Relaxed structures from a DFT study of interstitial Pt in Al4Sb3As (P-43m)

They can include metastable forms and reference structures, such as a clean host or a free molecule. Learned potentials proposed many of the starting structures, and made any amorphous part.

A periodic cell (Al24As6PtSb18, charge +2, net moment 2 μB), relaxed in DD-RSH-CAM:
49
Lattice="-6.0351 -6.0351 6.0351 -6.0351 6.0351 6.0351 -6.0351 0 -12.0703" pbc="T T T"
Sb -9.04 -0.004 -9.039
Al -7.492 1.427 -7.447
Sb -9.079 -3.033 -6.035
As -6.032 -0.005 -6.035
Sb -9.053 3.02 -6.023
Al -10.675 -4.633 -4.624
Al -7.476 -1.435 -4.605
Al -10.658 1.45 -4.615
Al -4.608 1.429 -4.58
Sb -12.068 -3.031 -3.017
Pt -9.053 -3.018 -3.009
Sb -15.081 -0.004 -3.001
Sb -9.051 0.013 -3.016
Sb -3.022 -0.005 -3.032
Sb -12.075 3.021 -3.018
Al -13.496 1.43 -1.452
Al -10.628 -1.435 -1.424
Al -4.589 -1.409 -1.424
Al -7.445 1.451 -1.415
Al -10.644 4.578 -1.432
Sb -9.023 -3.035 0.003
As -12.072 -0.006 0.003
As -6.01 0.024 0.021
Sb -9.051 3.021 -0.008
Al -13.495 -1.458 1.438
Al -1.469 -1.462 1.445
Al -10.61 1.427 1.419
Al -7.44 -1.411 1.454
Al -4.565 1.468 1.475
Al -7.479 4.58 1.45
Sb -12.062 -3.014 3.022
Sb -6.033 -3.029 3.02
Sb -15.087 0.009 3.019
Sb -9.061 -0.005 3.008
Sb -12.067 3.011 3.017
Sb -6.034 3.021 3.019
Al -7.497 -4.586 4.581
Al -10.596 -1.462 4.594
Al -4.627 -1.41 4.585
Al -13.461 1.406 4.626
Al -7.502 1.469 4.565
Al -4.586 4.579 4.586
As -6.059 0.025 6.019
Sb -9.073 3.016 6.023
As -6.066 6.005 6.013
Sb -9.029 -3.02 6.052
As -12.035 -0.028 6.058
Al -7.476 -1.411 7.466
Al -10.605 1.45 7.493
